{"formula": "tetragonal As1 C1 Ge1 Sc4", "sg": "I4mm", "xc": "DFT-r2SCAN", "ε_2 at 3 eV excluding the intraband (Drude) term": 10, "ε_2 at 5 eV excluding the intraband (Drude) term": 8.5}
{"formula": "HfCoGa5", "sg": "P4/mmm", "xc": "DFT-r2SCAN", "ε_2 at 3 eV excluding the intraband (Drude) term": 25, "ε_2 at 5 eV excluding the intraband (Drude) term": 12}